Computed values

optB88-vdW predicts that a Cu_Cd center (site 4 of 5) in Cd5ZnSTe5 (P3m1, trigonal) (1 of 15 replaced) (remark: doubtful) has a net magnetic moment of the simulation cell (spin only) of 0.363 Bohr magnetons and a highest spin magnetic moment among all atomic sites of 0.116 Bohr magnetons.

r2SCAN predicts that a neutral Mn_i center in Na2MnSiO4 (Pc, monoclinic) (32 atoms/cell) has a net magnetic moment of the simulation cell (spin only) of 23.07 Bohr magnetons and a highest spin magnetic moment among all atomic sites of 4.157 Bohr magnetons.

WC gives an As_S center (site 5 of 8) in MgCd4Zn3S8 (P3m1, trigonal) (1 of 24 replaced) (remark: doubtful: the moment doesn't fit the electron count, so bands are partly filled on this k-mesh) a net magnetic moment of the simulation cell (spin only) of 0.749 Bohr magnetons and a highest spin magnetic moment among all atomic sites of 0.335 Bohr magnetons.

HSE06 predicts that a neutral Pb vacancy (site 2 of 2) in LiFePb2O6 (R3) (40-atom cell) has a net magnetic moment of the simulation cell (spin only) of 8 Bohr magnetons and a highest spin magnetic moment among all atomic sites of 1.948 Bohr magnetons.

PBEsol predicts that a Cu_Hg center in BaPbHgO2Br2 (Cm, monoclinic) (1 of 4 replaced) has a net magnetic moment of the simulation cell (spin only) of 1 Bohr magnetons and a highest spin magnetic moment among all atomic sites of 0.469 Bohr magnetons.

r²SCAN+D3(BJ)-ATM gives As substituting for Te in Cs6OTe2 (Fm-3m) (25% As) a net magnetic moment of the simulation cell (spin only) of 1 Bohr magnetons and a highest spin magnetic moment among all atomic sites of 0.840 Bohr magnetons.

PBEsol gives a neutral S vacancy in SnGe2STe2 (P3m1) (24-atom cell) (remark: doubtful: the moment doesn't fit the electron count, so bands are partly filled on this k-mesh) a net magnetic moment of the simulation cell (spin only) of 0.548 Bohr magnetons and a highest spin magnetic moment among all atomic sites of 0.037 Bohr magnetons.

r²SCAN+D3(BJ)-ATM predicts that a Ca_Lu center in LuF3 (Pm-3m, cubic) (1 of 8 replaced) has a net magnetic moment of the simulation cell (spin only) of 0.979 Bohr magnetons and a highest spin magnetic moment among all atomic sites of 0.129 Bohr magnetons.